According to r2SCAN, a neutral lanthanum vacancy in La2ZnO4 (No. 62) (4c position, (x, y, z) = (0.11, 0.25, 0.59), lanthanum-rich environment) has an E_f of 12.53 eV.
According to r2SCAN, a neutral yttrium vacancy in YMg4Cu (No. 65) (4g (0.3, 0, 0), yttrium-rich growth) (remark: ends as Mg on Y's site, 4.1 Å from a vacancy of Mg) has an E_f of 1.70 eV.
At the r2SCAN+rVV10 level, a neutral tin vacancy in Cu2CdSnTe4 (No. 121) (μ_Sn at the Sn-rich limit) (remark: ends as Cu on Sn's site, 4.4 Å from a vacancy of Cu) shows an E_f of 1.38 eV.
According to r2SCAN, a neutral germanium vacancy in HfCuGe (No. 139) (μ_Ge at the Ge-rich limit) (remark: ends as Cu on Ge's site, 4.5 Å from a vacancy of Cu) has an E_f of 2.88 eV.
According to r2SCAN, a neutral molybdenum vacancy in MoCoB (No. 62) (μ_Mo at the Mo-rich limit) (remark: ends as Co on Mo's site beside a vacancy of Co) has an E_f of 3.60 eV.
According to r2SCAN, a neutral titanium vacancy in FeTi4S8 (No. 12) (Wyckoff 4i, x = 0.26, y = 0, z = 0.01, titanium-rich growth) (remark: ends as Fe on Ti's site beside a vacancy of Fe) has an E_f of 3.83 eV.
At the r2SCAN level, a neutral Sc vacancy in Y3ScCu4 (P4/mmm) (Sc-rich) (remark: ends as Y on Sc's site beside a vacancy of Y) shows an E_f of 1.75 eV.
At the r2SCAN level, a neutral chromium vacancy in FeCr2Te4 (No. 12) (μ_Cr at the Cr-rich limit) (remark: ends as Fe on Cr's site, 5.0 Å from a vacancy of Fe) shows an E_f of 0.56 eV.
According to r2SCAN, a neutral Sn vacancy in SnGe2Si (I-42d) (Sn-rich) (remark: ends as Si on Sn's site beside a vacancy of Si) has an E_f of 2.85 eV.
According to r2SCAN, a neutral antimony vacancy in Zr5NiSb3 (No. 193) (μ_Sb at the Sb-rich limit) (remark: ends as Ni on Sb's site beside a vacancy of Ni) has an E_f of 2.91 eV.
At the r2SCAN level, a neutral hafnium vacancy in Hf2AlC MAX phase (μ_Hf at the Hf-rich limit) (remark: ends as Al on Hf's site beside a vacancy of Al) shows an E_f of 4.85 eV.
At the r2SCAN level, a neutral indium vacancy in Cu3InO6 (No. 65) (μ_In at the In-rich limit) (remark: ends as another defect, in which one Cu atom has moved into the empty site) shows an E_f of 5.88 eV.
At the r2SCAN level, a neutral scandium vacancy in ScRu2 (No. 194) (μ_Sc at the Sc-rich limit) (remark: ends as Ru on Sc's site beside a vacancy of Ru) shows an E_f of 3.94 eV.
According to r2SCAN, a neutral titanium vacancy in Lu2TiO5 (No. 62) (μ_Ti at the Ti-rich limit) has an E_f of 13.61 eV.
According to r2SCAN, a neutral Au vacancy in L10 CuAu (P4/mmm) (Au-rich) (remark: ends as Cu on Au's site, 4.9 Å from a vacancy of Cu) has an E_f of 0.76 eV.
At the r2SCAN+rVV10 level, a neutral indium vacancy in AgIn3P2Se2 (No. 115) (Wyckoff 2f, x = 0.5, y = 0.5, z = 0.26, indium-rich growth conditions) (remark: ends as Ag on In's site, 4.3 Å from a vacancy of Ag) shows an E_f of 2.94 eV.